r2SCAN meta-GGA predicts that rutile-phase GeO2 (space group P42/mnm) with 4.17% of the Ge atoms replaced by Ce (1.5×10²¹ cm⁻³) (periodic array of neutral dopants, at the undoped r2SCAN lattice, site symmetry mmm) (remark: not checked against measurements; another form is close in energy, and other methods may prefer it) has an avg. NN bond length at the Ce atom of 2.136 Å, a min. NN distance of Ce of 2.125 Å, a largest first-shell Ce–neighbor separation of 2.142 Å, an off-site displacement of the cerium atom of 0.00 Å, an average first-shell distance around the replaced atom in the undoped lattice of 1.888 Å and an average relative lattice constant change expected on relaxing the supercell of 0.930 %.
r2SCAN meta-GGA predicts that orthorhombic MgZnO2 (Pmc2₁) doped with Ce at 3.12% of the Mg sites, i.e. 6.6×10²⁰ Ce per cm³ (ordered alloy, periodic array of neutral dopants, at the undoped r2SCAN lattice, site symmetry m) (remark: not checked against measurements) has an avg. NN bond length at the Ce atom of 2.234 Å, a min. NN distance of Ce of 2.223 Å, a largest first-shell Ce–neighbor separation of 2.266 Å, an off-site displacement of the cerium atom of 0.08 Å, a spin magnetic moment per dopant atom of 1.01 μ_B and an average first-shell distance around the replaced atom in the undoped lattice of 1.964 Å.